Calculated properties

monoclinic magnesium lanthanum tantalum oxide (Mg2LaTaO6) (P2_1/c) / r2SCAN meta-GGA (remark: without LO-TO splitting) / highest Γ-point phonon frequency 790 cm^-1
monoclinic lanthanum diselenide (C2/m) / HSE06 hybrid DFT (remark: without LO-TO splitting) / highest Γ-point phonon frequency 242 cm^-1
rhombohedral In5NP2As2 (R3m), under 3 GPa pressure / GFN1-xTB (tight binding) (remark: without LO-TO splitting) / highest Γ-point phonon frequency 459 cm^-1
rhombohedral scandium zinc oxide (Sc2ZnO4) (R3m), under 4 GPa pressure / r2SCAN meta-GGA (remark: without LO-TO splitting) / highest Γ-point phonon frequency 685 cm^-1
AuGaS2 (R-3m) / PET-OMAD-S (machine-learned potential) (remark: without LO-TO splitting) / highest Γ-point phonon frequency 439 cm^-1
tetragonal Ti-Cu compound Ti3Cu4 (I4/mmm), -0.5% strain applied along the [001] axis / r2SCAN meta-GGA (remark: without LO-TO splitting) / highest Γ-point phonon frequency 323 cm^-1
trigonal SnPt2S4Se2 (P3m1), +3% strain along [1-100], no Poisson relaxation / rVV10 (remark: without LO-TO splitting) / highest Γ-point phonon frequency 303 cm^-1
rhombohedral strontium palladium germanide (Sr2Pd3Ge) (R-3m) / GGA-PBEsol (remark: without LO-TO splitting) / highest Γ-point phonon frequency 203 cm^-1
tetragonal RbCaH2F (P4/mmm) / WC (remark: without LO-TO splitting) / highest Γ-point phonon frequency 1170 cm^-1
monoclinic strontium calcium cobalt silicide (Sr2CaCo3Si6) (C2/m) / r2SCAN meta-GGA (remark: without LO-TO splitting) / highest Γ-point phonon frequency 393 cm^-1
rhombohedral tantalum niobium tungsten carbide (TaNbW2C3) (R3m) / GGA-PBEsol (remark: without LO-TO splitting) / highest Γ-point phonon frequency 703 cm^-1
LiAgTe (F-43m) / DFT-LDA (remark: without LO-TO splitting) / highest Γ-point phonon frequency 220 cm^-1